First-principles data

compound & space group & case & theory & remark & result & experiment \\
\hline
orthorhombic Fe$_5$Sb$_3$As & Imm2 & - & hybrid DFT (HSE06) & - & calculated band gap 0.00 eV & - \\
tetragonal Ba$_2$LaRh(101) & P4/nmm & 4.0 Å thick layer & DFT (r2SCAN) & - & surface formation energy 0.57 J m-2 & - \\
hexagonal Mg$_3$RhPt$_2$In$_3$(10-10) & P-62m & 6.7 Å thick layer & hybrid DFT (HSE06) & - & calculated band gap 0.00 eV & - \\
orthorhombic Ca$_2$PtP(010) & Amm2 & 8.6 Å thick layer & DFT (r2SCAN) & - & surface formation energy 0.83 J m-2 & - \\
tetragonal MgCdZnO$_3$ & P-4m2 & N dopant on an O site (next to 2 Cd and 2 Zn), on 1 of 24 sublattice sites & hybrid DFT (HSE06) & - & net spin magnetic moment per cell 1 μ_B & - \\
YAgSSe & P21 & (001) surface, 13.0 Å film & N12-SX & - & calculated band gap 2.50 eV & - \\
GaAl5As3Sb3 & Pm & neutral Sb vacancy (site 3 of 3), 24-atom cell, from the pure elements & MS2 & doubtful: it includes the strain energy of another functional's geometry & formation energy 3.62 eV & - \\
trigonal Ce$_2$O$_2$S(11-20) & P-3m1 & 7.8 Å thick layer & hybrid DFT (HSE06) & - & maximum local spin moment 0.909 μ_B & - \\
Sc3Ge4 & Cmcm & neutral Ge vacancy (next to 3 Ge and 6 Sc), 42-atom cell & HSE12s & - & mean density of states in a window of roughly ±0.4 eV centred on E$_F$ 0.328 states/eV per atom & - \\
GeSi3C3Sn & P1 & As substituting for C (site 6 of 6), 1 in 12 & DFT (PBEsol) & - & ΔE$_{sub}$ 0.53 eV & - \\
Ti4Nb4Mo4CoCu3 & P-43m & - & optB88-vdW & doubtful: the smearing may have much effect on the result & degree of spin polarisation around E$_F$ -0.65 %; maximum local spin moment 0.485 μ_B & - \\
YZnSn$_2$ & - & (100) film, around 9 angstroms thick, outermost tin swapped out for silicon & DFT (PBEsol) & - & average nearest-neighbor distance 2.694 Å; vertical distance between the top and bottom atoms 6.338 Å; substituent–host NN distance in the slab 2.403 Å & - \\
SC16 GaAs(001) & - & 6.9 Å thick layer & WC & doubtful: it includes the strain energy of another functional's geometry & surface formation energy 0.38 J m-2 & GaAs (zinc-blende, F-43m): surface energy = 0.86 J/m² ((110) face) \\
tetragonal RhAl$_4$Ge(110) & I4$_1$/amd & 6.3 Å thick layer & DFT (PBEsol) & - & surface formation energy 1.34 J m-2 & - \\
orthorhombic V$_3$GaN & Cmcm & neutral vacant vanadium site (site 1 of 2), 30-atom supercell & SOGGA & - & mean density of states in a window of roughly ±0.4 eV centred on E$_F$ 0.762 states/eV per atom & - \\
tetragonal Sc$_2$HfCu(110) & P4/mmm & 8.9 Å thick layer & TASK & - & work function φ 2.67 eV & - \\